First-principles data

Crystal  Symmetry  Case  Method  Result
NbTi<sub>3</sub>O<sub>8</sub>  Pmm2, orthorhombic  +1.2% biaxial strain in the (010) plane  DFT-r2SCAN  lattice constant a 3.904 Å; lattice constant b 5.995 Å; lattice constant c 9.056 Å; density 2.856 g/cm³; mean distance to the nearest neighbour 1.875 Å; shortest distance from Ti to its first shell of neighbours 1.794 Å
RbN<sub>2</sub>  I4/mmm, tetragonal  -  DFT-PBEsol  lowest optical phonon at the zone centre (negative if imaginary) 166.4 cm⁻¹